Calculated properties

Within DFT-r2SCAN, Ti<sub>4</sub>Ag<sub>3</sub> (I4/mmm, tetragonal) is found to have a density of states within about 0.4 eV of the Fermi level of 0.603 states/eV per atom.
Within WC, Co3Pd3HfGe4 (Pm) is found to have a density of states within about 0.4 eV of the Fermi level of 0.593 states/eV per atom.
Within DFT-PBEsol, Ni substituting for Ag in phi-AgIn2 (I4/mcm) (1 in 8) is found to have a density of states within about 0.4 eV of the Fermi level of 0.388 states/eV per atom.
Within DFT-r2SCAN, Pt incorporated on the Pd sublattice in CaPd<sub>3</sub>Au<sub>2</sub> (P6/mmm, hexagonal) (5.56% Pt substitution) is found to have a density of states within about 0.4 eV of the Fermi level of 0.515 states/eV per atom.
A neutral He interstitial in RuAgO4 (C2/c) (24-atom cell) was studied in HSEsol, where its density of states within about 0.4 eV of the Fermi level equals 0.255 states/eV per atom.
Ge substituting for As in Sc2AsO (R-3m) (1 in 7) was studied in DFT-HSE06, where its density of states within about 0.4 eV of the Fermi level equals 0.307 states/eV per atom.
Within DFT-PBEsol, a neutral Ba-site vacancy in Ba<sub>4</sub>ScBi<sub>3</sub>O<sub>12</sub> (Im-3m, cubic) (40-atom simulation cell) (remark: doubtful: the cell's symmetry or starting geometry may have kept it from a lower structure) is found to have a density of states within about 0.4 eV of the Fermi level of 0.140 states/eV per atom.
Ir incorporated on the Sn sublattice in D019 Ti<sub>3</sub>Sn (1 out of 6) was studied in DFT-HSE06, where its density of states within about 0.4 eV of the Fermi level equals 0.692 states/eV per atom.
LaFeSnN (P4/nmm, tetragonal) was studied in DFT-r2SCAN, where its density of states within about 0.4 eV of the Fermi level equals 0.306 states/eV per atom, its spin polarisation near the Fermi level equals -8.74 % and its largest spin moment on one atom equals 2.600 μB.
A neutral N-site vacancy (site 2 of 3) in Hf<sub>2</sub>MoN<sub>3</sub> (P-6m2, hexagonal) (48-atom simulation cell) was studied in DFT-PBEsol, where its density of states within about 0.4 eV of the Fermi level equals 0.499 states/eV per atom.
Within HSE12s, Mg incorporated on the Al sublattice in γ-titanium aluminide (12.5% Mg substitution) is found to have a density of states within about 0.4 eV of the Fermi level of 0.643 states/eV per atom.
Within DFT-r2SCAN, Nb4InGaC2 (P-6m2) is found to have a density of states within about 0.4 eV of the Fermi level of 0.402 states/eV per atom.
Na incorporated on the Cr sublattice in chromium gallium carbide MAX phase (1 out of 16) was studied in TM (remark: doubtful), where its density of states within about 0.4 eV of the Fermi level equals 0.718 states/eV per atom, its spin polarisation near the Fermi level equals 15.54 %, its net spin moment of the cell equals 7.059 μB and its largest spin moment on one atom equals 1.867 μB.
A neutral C-site vacancy (next to 3 Al and 3 Ta) in Al<sub>4</sub>Ta<sub>2</sub>C<sub>5</sub> (C2/m, monoclinic) (33-atom simulation cell) was studied in DFT-PBEsol, where its density of states within about 0.4 eV of the Fermi level equals 0.147 states/eV per atom.
Ti<sub>3</sub>RhZn<sub>2</sub> (P4mm, tetragonal) was studied in r2SCAN+SOC, where its density of states within about 0.4 eV of the Fermi level equals 0.656 states/eV per atom.
CaV<sub>3</sub>O<sub>8</sub> (C2/m, monoclinic) was studied in r2SCAN+rVV10, where its density of states within about 0.4 eV of the Fermi level equals 0.137 states/eV per atom, its spin polarisation near the Fermi level equals 97.89 % and its largest spin moment on one atom equals 0.788 μB.
Within AM05, Cu incorporated on the Si sublattice in Ir<sub>2</sub>Si (Pnma, orthorhombic) (12.5% Cu substitution) is found to have a density of states within about 0.4 eV of the Fermi level of 0.548 states/eV per atom.
Ti<sub>6</sub>VRh<sub>5</sub> (Cmmm, orthorhombic) was studied in DFT-r2SCAN, where its density of states within about 0.4 eV of the Fermi level equals 0.850 states/eV per atom.
Within r2SCAN+rVV10, 1T-titanium diselenide (P-3m1, trigonal) is found to have a density of states within about 0.4 eV of the Fermi level of 0.285 states/eV per atom.
Within DFT-PBEsol, Cu incorporated on the Co sublattice in UCo<sub>2</sub>Ge<sub>2</sub> (I4/mmm, tetragonal) (1 out of 10) is found to have a density of states within about 0.4 eV of the Fermi level of 1.719 states/eV per atom and a largest spin moment on one atom of 1.566 μB.
Sb substituting for Ti in D022 TiAl3 (I4/mmm) (11.1% Sb) was studied in r2SCAN+D3(BJ), where its density of states within about 0.4 eV of the Fermi level equals 0.376 states/eV per atom.
A neutral C interstitial in La<sub>4</sub>Pt (I4/m, tetragonal) (25-atom simulation cell) was studied in r2SCAN+D3(BJ)-ATM, where its density of states within about 0.4 eV of the Fermi level equals 1.144 states/eV per atom.
Within DFT-HSE06, Ge substituting for Al in MnIr3Al2 (P-3m1) (1 in 12) is found to have a density of states within about 0.4 eV of the Fermi level of 0.190 states/eV per atom, a spin polarisation near the Fermi level of 36.53 % and a largest spin moment on one atom of 4.152 μB.
Within DFT-PBEsol, Cd incorporated on the Pd sublattice in SrPdAuGa<sub>2</sub> (Cmme, orthorhombic) (1 out of 6) is found to have a density of states within about 0.4 eV of the Fermi level of 0.494 states/eV per atom.